Simulation summary

Task: estimate the r2SCAN result for cubic LaGaO3.
Answer: elastic constant (C11) 343 GPa, elastic constant (C12) 129 GPa and elastic constant (C44) 122 GPa

Task: estimate the r²SCAN+U result for SrMn(SeO4)2 (space group No. 148).
Answer: formation energy -1.58 eV/atom

Q: What does r2SCAN give for Sr3P6O6N8 (space group No. 147)?
A: The bulk modulus is 96 GPa.

Q: What does r²SCAN+U+rVV10 give for Cs8Ni3O8 (space group No. 12)?
A: The bulk over shear modulus is 3.08, the longitudinal sound speed is 2.68 km/s, the transverse sound speed is 1.28 km/s, the mean sound speed is 1.43 km/s, the Debye temperature is 145 K and the minimum lattice thermal conductivity is 0.33 W/(m K).